Simulation summary

With r2SCAN+rVV10, we obtain for the reaction Ge-Se + HF → Ge-F + H-Se of one molecule with one Ge-Se bond in GeSe in non-crystalline form (at one 2.4 Å bond picked as typical, with the attacked Ge bonded to 2 Se and 2 Ge, and the leaving Se to 2 Ge at an angle of 96° to the bond, before the molecule comes) (remark: a learned potential made the glass) a net atomic charge on the attacked Ge (Bader) of 0.44 e and a Bader effective charge of the departing Se atom of -0.52 e.

With r2SCAN+rVV10, we obtain for the reaction Ge-O + HCl → Ge-Cl + H-O of one molecule with one Ge-O bond in GeO<sub>2</sub> in non-crystalline form (bare site, d(Ge–O) = 1.74 Å at one site picked for a low product energy, attacked Ge coordination 4 O, leaving O coordination 2 Ge, ∠ to bond 136°) (remark: a learned potential made the glass) a net atomic charge on the attacked Ge (Bader) of 2.50 e and a Bader effective charge of the departing O atom of -1.25 e.